Calculated properties

Crystal, Symmetry, Case, Theory, Remark, Result, measured
tetragonal TiFe3N4, I-42m, -, PBEsol, -, bulk modulus 268 GPa, -
triclinic WSnSe5, P1, -, r2SCAN+rVV10, -, volume 24.8 Å³/atom, -
tetragonal Al4NiLa6SiO18, I4/mmm, -, HSE06, -, energy of formation -3.28 eV/atom, -
tetragonal copper ferrite, -, transition: Curie, "HSE06 fit to orders, Monte Carlo", -, Curie temperature by the fit to orders in HSE06 123 K, CuFe2O4 (phase not stated): Curie temperature 728 K (ferrimagnetic)
LaO(O2), Cmcm, -, r²SCAN, -, energy of formation -2.30 eV/atom, -
HfTiF6, Fm-3m, -, r2SCAN+U, -, net moment 0.00 μB/atom, -
orthorhombic TiCu3Ca4O9, Ima2, transition: Néel, HSE06 fit to orders, -, mean-field Néel temperature by the fit to orders in HSE06 719 K; Curie-Weiss temperature by the fit to orders in HSE06 -862 K; magnon bandwidth by the fit to orders in HSE06 429 meV; magnon speed by the fit to orders in HSE06 177.7 km/s, -
tetragonal ZnY2GeO6, I-42m, -, r²SCAN, -, net moment 0.00 μB/atom, -
monoclinic ZnZrO3 (zinc zirconate), Pc, -, r²SCAN, -, density 5.86 g/cm³; energy above competing phases 24 meV/atom; cohesive energy 6.01 eV/atom, -
tetragonal CdCu3SbS5, P-4, -, "PET-MAD, harmonic, on a structure that the potential relaxed and DFT didn't", -, "lowest optical phonon at Γ (negative if imaginary) by a learned potential 16 cm⁻¹; highest phonon at Γ without the LO shift by a learned potential 330 cm⁻¹; lowest phonon among the waves that double the cell (negative if imaginary) by a learned potential 8 cm⁻¹; most imaginary phonon (negative, or 0 if there is none) by a learned potential 0 cm⁻¹; top of the phonon spectrum by a learned potential 333 cm⁻¹; mean phonon frequency by a learned potential 182 cm⁻¹", -
triclinic V3CrO8, P1, -, r2SCAN+U, -, largest atomic moment 2.38 μB; magnetisation 0.50 T; lead of parallel spins over the best other order 10.4 meV per magnetic atom, -
triclinic ZrN2O5, P-1, -, r2SCAN+rVV10, -, calculated least direct gap 2.94 eV, -
Ta2O2N, P-3, -, r²SCAN, -, volume 11.6 Å³/atom, -
monoclinic CoGeS4, P2, -, r2SCAN+rVV10, -, density 3.83 g/cm³; energy above competing phases 74 meV/atom; cohesive energy 3.94 eV/atom, -
FrNdCdPo3, Cmcm, (130) surface, r2SCAN+rVV10, 4f levels left out, ionization energy 4.55 eV, -
trigonal Co3NiS4, P-3m1, -, r2SCAN+rVV10, -, density 5.50 g/cm³; energy above competing phases 12 meV/atom; cohesive energy 4.51 eV/atom; states at Fermi level 0.42 per eV per atom, -
trigonal ScAg2YO4, P-31m, -, r²SCAN, -, volume 15.1 Å³/atom, -
CoAlO3, R-3, -, r2SCAN+U, -, net moment 0.00 μB/atom, -
trigonal V2SnO6, P-31m, -, "PBEsol+DMFT at 600 K, paramagnetic", -, "mass enhancement by DMFT 2.30; electronic heat capacity coefficient γ by DMFT, per formula unit 55.7 mJ/(mol K²); largest instantaneous local moment along one axis by DMFT 1.56 μB; paramagnet's largest lasting local moment along one axis by DMFT 0.71 μB; paramagnet's gap by DMFT 0.0 eV", -
Zr6Ta2NbC2N7, P63mc, -, r²SCAN, -, energy above competing phases 36 meV/atom; states at Fermi level 0.22 per eV per atom, -
Be7B2C3, P63mc, -, r2SCANh, -, calculated band gap 1.33 eV, -
monoclinic YCa3Te4, C2/m, -, r²SCAN, the crystal is unstable, energy to give off solid Te 2.54 eV per Te atom, -
trigonal AlNiAsSe, P-3m1, -, r2SCAN+rVV10, -, net moment 0.00 μB/atom, -
monoclinic CdOI2, P2_1/c, -, r2SCAN+rVV10, -, volume 30.9 Å³/atom, -
triclinic NbLaO3, P1, -, r²SCAN, -, density 6.50 g/cm³; energy above competing phases 12 meV/atom; cohesive energy 7.00 eV/atom, -
orthorhombic CaSc2O4 (calcium scandate), Cmcm, -, r²SCAN, -, density 3.89 g/cm³; energy above competing phases 16 meV/atom; cohesive energy 6.75 eV/atom, CaSc2O4 (Pnma): density 3.89 g/cm³
cubic PdHfGe, F-43m, -, r²SCAN, -, density 10.46 g/cm³; cohesive energy 5.56 eV/atom, -
(10-11) rhombohedral Tc2CrLiO6 surface, R3, -, r2SCAN+U, may be polar, surface energy 1.70 J/m2, -
monoclinic TiYO3, Cc, -, r2SCAN+U, -, shear modulus 58 GPa; Young's modulus 154 GPa, -
Nb5Sn3, I4/mcm, -, r²SCAN, -, net moment 0.00 μB/atom, -
triclinic TiHfAg2O5, P1, -, r²SCAN, -, density 6.88 g/cm³; energy above competing phases 85 meV/atom; cohesive energy 5.78 eV/atom, -
rhombohedral Th3SbAs3, R3c, -, r2SCAN+rVV10, -, density 9.45 g/cm³; energy above competing phases 22 meV/atom; cohesive energy 5.83 eV/atom, -